Simulation summary

According to HSE06 on r²SCAN geometries, an O atom (bonded to 3 In and 1 Zn; 3.44 Å from the defect) at an O vacancy holding one H (charge -1; as H on metal; the missing O was bonded to 2 In and 1 Zn; nearest metals Ga at 1.1 Å, Zn at 1.8 Å, Zn at 2.0 Å, In at 3.3 Å and Zn at 3.4 Å) in amorphous In-Ga-Zn oxide (In:Ga:Zn = 3:1:1) (remark: such values missed their lab check; a learned potential made the glass; it may ionize in a larger cell; metals trap two of the electrons, and in HSE06 such forms are almost never as stable as charge +1) has an electric quadrupole coupling constant C_Q of the O-17 nucleus of -1.93 MHz. At the LAK on r²SCAN geometries level, an O atom (bonded to 3 In and 1 Zn; 3.40 Å from the defect) at an O vacancy (charge +2; the missing O was bonded to 3 In; nearest metals In at 2.1 Å, In at 2.3 Å, In at 2.5 Å, In at 2.9 Å and In at 3.4 Å) in amorphous In-Ga-Zn-O (In:Ga:Zn = 10:1:1) (remark: such values missed their lab check; a learned potential made the glass) shows an electric quadrupole coupling constant C_Q of the O-17 nucleus of -2.62 MHz. According to r²SCAN, an O atom (bonded to 2 In and 1 Zn; 2.90 Å from the defect) at an O vacancy holding one H (charge +1; as H on metal; the missing O was bonded to 4 In; nearest metals In at 2.1 Å, In at 2.2 Å, In at 2.6 Å, In at 3.0 Å and In at 3.5 Å) in a-InZnO (In:Zn = 2:1) (remark: such values missed their lab check; a learned potential made the glass) has an electric quadrupole coupling constant C_Q of the O-17 nucleus of 5.13 MHz and an EFG tensor asymmetry of 0.76. According to HSE06 on r²SCAN geometries, an O atom (bonded to 2 Ga and 1 Zn at 1.85 to 1.94 Å) in amorphous In-Ga-Zn-O (In:Ga:Zn = 2:2:1) (quenched structure 8, no defects) (remark: such values missed their lab check; a learned potential made the glass) has an electric quadrupole coupling constant C_Q of the O-17 nucleus of 6.38 MHz. According to HSE06 on r²SCAN geometries, an O atom (neighbours Zn at 1.94 Å (which has 4 O), Zn at 1.98 Å (4 O), Zn at 1.99 Å (5 O), Zn at 2.15 Å (4 O); 3.55 Å from the defect) at an O vacancy (charge 0; the missing O was bonded to 4 Zn; nearest metals Zn at 1.5 Å, Zn at 1.9 Å, Zn at 2.2 Å, Zn at 2.3 Å and Zn at 3.3 Å) in a-InZnO (In:Zn = 1:3) (remark: such values missed their lab check; a learned potential made the glass; includes a lasting rearrangement of the glass) has an electric quadrupole coupling constant C_Q of the O-17 nucleus of -2.99 MHz and an EFG tensor asymmetry of 0.87. According to r²SCAN, an O atom (bonded to 2 In and 1 Zn at 1.93 to 2.18 Å) in a-InZnO (In:Zn = 1:1) (quenched structure 1, no defects) (remark: such values missed their lab check; a learned potential made the glass) has an electric quadrupole coupling constant C_Q of the O-17 nucleus of -5.81 MHz and an EFG tensor asymmetry of 0.84. At the LAK on r²SCAN geometries level, an O atom (bonded to 1 In, 1 Ga and 1 Zn; 3.88 Å from the defect) at an O vacancy (charge +2; the missing O was bonded to 2 In, 1 Ga and 1 Zn; nearest metals In at 2.0 Å, Zn at 2.2 Å, Ga at 2.3 Å, In at 2.7 Å and Zn at 3.3 Å) in amorphous In-Ga-Zn-O (In:Ga:Zn = 1:3:6) (remark: such values missed their lab check; a learned potential made the glass; includes a lasting rearrangement of the glass) shows an electric quadrupole coupling constant C_Q of the O-17 nucleus of 5.76 MHz. At the LAK on r²SCAN geometries level, an O atom (bonded to 3 In and 1 Ga; 3.35 Å from the defect) at an O vacancy (charge +2; the missing O was bonded to 3 In and 1 Zn; nearest metals In at 2.4 Å, In at 2.4 Å, In at 2.4 Å, Zn at 2.9 Å and In at 3.2 Å) in amorphous In-Ga-Zn-O (In:Ga:Zn = 3:1:2) (remark: such values missed their lab check; a learned potential made the glass) shows an electric quadrupole coupling constant C_Q of the O-17 nucleus of -1.54 MHz. At the LAK on r²SCAN geometries level, an O atom (bonded to 1 Ga and 3 Zn; 3.79 Å from the defect) at interstitial H (charge +1; as a hydroxyl; nearest metals In at 2.6 Å, In at 2.6 Å, Zn at 2.8 Å, In at 2.8 Å and Zn at 3.0 Å) in InGaZnO4 in a low-density amorphous state at 4.75 g/cm³ (remark: such values missed their lab check; a learned potential made the glass) shows an electric quadrupole coupling constant C_Q of the O-17 nucleus of 1.21 MHz. According to r²SCAN, an O atom (bonded to 2 In and 1 Zn; to 3 In and 1 Zn without the defect; 1.61 Å from the defect) at an O vacancy holding two H (charge +2; as one H on metal and a hydroxyl; the missing O was bonded to 2 In, 1 Ga and 1 Zn; nearest metals In at 1.6 Å, Ga at 2.4 Å, In at 2.5 Å, Zn at 2.8 Å and In at 3.7 Å) in amorphous In-Ga-Zn oxide (In:Ga:Zn = 4:1:1) (remark: such values missed their lab check; a learned potential made the glass) has an electric quadrupole coupling constant C_Q of the O-17 nucleus of -2.16 MHz and an EFG tensor asymmetry of 0.48. At the r²SCAN with semicore states level, an O atom (bonded to 3 Ga at 1.89 to 1.92 Å) in Ga2O3 in the amorphous state (quenched structure 1, no defects) (remark: such values missed their lab check; a learned potential made the glass) shows an electric quadrupole coupling constant C_Q of the O-17 nucleus of 7.28 MHz. According to r²SCAN, an O atom (neighbours Ga at 1.81 Å (which has 5 O), Ga at 1.83 Å (4 O), Zn at 1.92 Å (4 O); 3.01 Å from the defect) at an O vacancy holding one H (charge -1; as H on metal; the missing O was bonded to 2 Ga and 1 Zn; nearest metals Ga at 1.7 Å, Zn at 1.8 Å, Ga at 2.5 Å, Zn at 3.1 Å and Zn at 3.3 Å) in a-GaZnO (Ga:Zn = 1:5) (remark: such values missed their lab check; a learned potential made the glass; metals trap two of the electrons, and in HSE06 such forms are almost never as stable as charge +1) has an electric quadrupole coupling constant C_Q of the O-17 nucleus of 3.88 MHz and an EFG tensor asymmetry of 0.47. According to r²SCAN, an O atom (bonded to 1 In and 3 Zn; 2.94 Å from the defect) at an O vacancy (charge 0; the missing O was bonded to 2 In and 2 Zn; nearest metals In at 2.0 Å, Zn at 2.0 Å, Zn at 2.1 Å, In at 2.4 Å and Zn at 3.4 Å) in amorphous In-Zn oxide (In:Zn = 1:2) (remark: such values missed their lab check; a learned potential made the glass; it may ionize in a larger cell) has an electric quadrupole coupling constant C_Q of the O-17 nucleus of -4.12 MHz and an EFG tensor asymmetry of 0.87. At the LAK on r²SCAN geometries level, an O atom (bonded to 4 Zn at 1.94 to 2.12 Å) in a-GaZnO (Ga:Zn = 1:2) (quenched structure 1, no defects) (remark: such values missed their lab check; a learned potential made the glass) shows an electric quadrupole coupling constant C_Q of the O-17 nucleus of 4.65 MHz. According to HSE06 on r²SCAN geometries, an O atom (bonded to 4 In; 3.03 Å from the defect) (the lower in coupling of 2 such) at an O vacancy holding one H (charge +1; as H on metal; the missing O was bonded to 3 In and 1 Zn; nearest metals In at 2.0 Å, Zn at 2.5 Å, In at 2.6 Å, In at 2.8 Å and In at 3.0 Å) in a-InZnO (In:Zn = 5:1) (remark: such values missed their lab check; a learned potential made the glass) has an electric quadrupole coupling constant C_Q of the O-17 nucleus of 1.25 MHz. According to r²SCAN, an O atom (bonded to 3 In and 1 Zn at 1.96 to 2.33 Å) in amorphous In-Ga-Zn-O (In:Ga:Zn = 2:1:2) (quenched structure 1, no defects) (remark: such values missed their lab check; a learned potential made the glass) has an electric quadrupole coupling constant C_Q of the O-17 nucleus of -2.15 MHz and an EFG tensor asymmetry of 0.87. At the r²SCAN level, an O atom (bonded to 2 In and 2 Zn; to 1 In and 3 Zn without the defect; 2.83 Å from the defect) at interstitial H (charge -1; as a hydroxyl; nearest metals Zn at 2.3 Å, Zn at 2.4 Å, Zn at 2.5 Å, In at 2.5 Å and Zn at 2.7 Å) in amorphous In-Ga-Zn-O (In:Ga:Zn = 2:1:3) (remark: such values missed their lab check; a learned potential made the glass; it may ionize in a larger cell; metals trap two of the electrons, and in HSE06 such forms are almost never as stable as charge +1; includes a lasting rearrangement of the glass) shows an electric quadrupole coupling constant C_Q of the O-17 nucleus of -2.62 MHz and an EFG tensor asymmetry of 0.87. According to LAK on r²SCAN geometries, an O atom (bonded to 2 In and 1 Ga; 3.07 Å from the defect) at an O vacancy holding one H (charge -1; as H on metal; the missing O was bonded to 3 In and 1 Ga; nearest metals Ga at 2.3 Å, In at 2.3 Å, In at 2.4 Å, In at 2.5 Å and Zn at 3.1 Å) in amorphous In-Ga-Zn-O (In:Ga:Zn = 1:2:1) (remark: such values missed their lab check; a learned potential made the glass; it may ionize in a larger cell; metals trap two of the electrons, and in HSE06 such forms are almost never as stable as charge +1; includes a lasting rearrangement of the glass) has an electric quadrupole coupling constant C_Q of the O-17 nucleus of 4.83 MHz. According to r²SCAN with semicore states, an O atom (bonded to 1 Ga and 2 Zn at 1.80 to 1.99 Å) in amorphous In-Ga-Zn oxide (In:Ga:Zn = 1:4:1) (defect-free, quenched sample 2) (remark: such values missed their lab check; a learned potential made the glass) has an electric quadrupole coupling constant C_Q of the O-17 nucleus of 3.65 MHz. According to LAK on r²SCAN geometries, an O atom (bonded to 1 In, 2 Ga and 1 Zn; to 1 In and 2 Ga without the defect; 2.78 Å from the defect) at an O vacancy (charge 0; the missing O was bonded to 2 In, 1 Ga and 1 Zn; nearest metals Ga at 1.6 Å, In at 1.7 Å, Zn at 2.1 Å, In at 2.5 Å and In at 3.5 Å) in amorphous In-Ga-Zn oxide (In:Ga:Zn = 2:3:1) (remark: such values missed their lab check; a learned potential made the glass) has an electric quadrupole coupling constant C_Q of the O-17 nucleus of 3.17 MHz. At the LAK on r²SCAN geometries level, an O atom (bonded to 1 In and 3 Zn; 3.23 Å from the defect) at interstitial H (charge +1; as a hydroxyl; nearest metals Zn at 2.3 Å, Ga at 2.5 Å, Zn at 2.5 Å, In at 2.6 Å and Zn at 2.9 Å) in amorphous In-Ga-Zn-O (In:Ga:Zn = 1:1:4) (remark: such values missed their lab check; a learned potential made the glass; includes a lasting rearrangement of the glass) shows an electric quadrupole coupling constant C_Q of the O-17 nucleus of 1.35 MHz. According to HSE06 on r²SCAN geometries, an O atom (bonded to 2 In and 2 Zn at 1.99 to 2.36 Å) in amorphous In-Ga-Zn-O (In:Ga:Zn = 5:1:6) (quenched structure 4, no defects) (remark: such values missed their lab check; a learned potential made the glass) has an electric quadrupole coupling constant C_Q of the O-17 nucleus of 3.33 MHz. According to HSE06 on r²SCAN geometries, an O atom (bonded to 1 In, 2 Ga and 1 Zn; 3.05 Å from the defect) at an O vacancy (charge 0; the missing O was bonded to 2 In and 2 Ga; nearest metals Ga at 1.5 Å, Ga at 1.9 Å, In at 2.4 Å, In at 2.5 Å and Zn at 3.5 Å) in amorphous In-Ga-Zn-O (In:Ga:Zn = 4:2:3) (remark: such values missed their lab check; a learned potential made the glass; it may ionize in a larger cell) has an electric quadrupole coupling constant C_Q of the O-17 nucleus of -3.29 MHz. At the LAK on r²SCAN geometries level, an O atom (bonded to 2 In and 1 Ga; to 3 In and 1 Ga without the defect; 1.79 Å from the defect) at an O vacancy (charge +2; the missing O was bonded to 3 In; nearest metals In at 2.3 Å, In at 2.5 Å, In at 2.6 Å, In at 2.6 Å and Ga at 3.5 Å) in amorphous In-Ga oxide (In:Ga = 3:1) (remark: such values missed their lab check; a learned potential made the glass) shows an electric quadrupole coupling constant C_Q of the O-17 nucleus of 5.75 MHz.